Calculated properties

A film, in (11-20) orientation, of AlZn₄Pt₂Si (about 10 Å thick (on the ordered crystal's own axes)) was studied in PBEsol, where its work function equals 4.8 eV.
Within LDA, a nanosheet of trigonal Zr₂SeTe₃ [P-3m1, no. 164] (2 layers) is found to have a work function of 5.2 eV.
the tetragonal AuPd₂Fe(110) surface [P4/mmm, no. 123] (3.9 Å film) was studied in r2SCAN, where its work function equals 4.9 eV.
the tetragonal Ti₂Zr₃N₅(110) surface [I4/mmm, no. 139] (8.9 Å film) was studied in HSE03, where its work function equals 2.0 eV.
Within r2SCAN, the tetragonal Ga₂Co₂Y(100) surface [I4/mmm, no. 139] (4.0 Å film) (remark: doubtful) is found to have a work function of 4.0 eV.
the rhombohedral Nb₃TiCN₃(11-20) surface [R3m, no. 160] (6.2 Å film) was studied in HSE06, where its work function equals 3.4 eV.
the tetragonal PdY₂Ca(110) surface [P4/mmm, no. 123] (7.5 Å film) was studied in PBEsol, where its work function equals 3.0 eV.
Within PBEsol, the hexagonal Sn₃Ni(0001) surface [P6₃/m, no. 176] (7.9 Å film) is found to have a work function of 4.1 eV.
the orthorhombic Al₆Cu₂RuW(010) surface [Amm2, no. 38] (4.3 Å film) was studied in r2SCAN+SOC, where its work function equals 4.3 eV.
A film, in (111) orientation, of Pb₃Yb (about 8 Å thick) was studied in PBEsol, where its work function equals 3.7 eV.
Within r2SCAN, the trigonal Zr₆CO₂(10-10) surface [P-31m, no. 162] (14.6 Å film) is found to have a work function of 3.1 eV.
the tetragonal LaMgSi₂(110) surface [I4₁/amd, no. 141] (4.5 Å film) was studied in PBEsol, where its work function equals 3.6 eV.
Within HSE06, the rhombohedral AuRh₂Y₄(10-11) surface [R-3m, no. 166] (4.1 Å film) is found to have a work function of 2.3 eV.
A film, in (0001) orientation, of cobalt metal (Co) (about 10 Å thick, with Ir for the outermost Co) was studied in PBEsol, where its work function equals 5.5 eV.
A nanosheet of rhombohedral tin sesquiselenide (Sn₂Se₃) [R-3m, no. 166] (2 layers) was studied in r2SCAN, where its work function equals 5.0 eV.
the tetragonal Cu₂NiIr(110) surface [P4mm, no. 99] (7.4 Å film) was studied in r2SCAN, where its work function equals 4.9 eV.